{"formula": "Zr6RuTe2", "sg": "P31m, #157", "case": "V(Zr) (q = 0) defect (13-fold site), pure-element reservoirs, 27-atom supercell", "xc": "GGA-PBEsol", "energy of formation [eV]": 1.90}
{"formula": "La3AuAg3", "sg": "Imm2, #44", "xc": "HSE03", "mean density of states in a window of roughly ±0.2 eV centred on EF [states/eV per atom]": 0.755}
{"formula": "In5AlP4As2", "sg": "Pm, #6", "case": "As(P) (q = 0) defect (site 3 of 4), pure-element reservoirs, 24-atom supercell", "xc": "HSE", "remark": "doubtful: it includes the strain energy of another functional's geometry", "energy of formation [eV]": 0.01}
{"formula": "Cu5Sn(100) surface", "sg": "Cmmm, #65", "case": "5.7 Å thick layer", "xc": "HSE", "electron work function [eV]": 4.55}